DFT results

According to RPBE, SnZn2O3 (Cm) has an energy of formation of -1.2 eV/atom.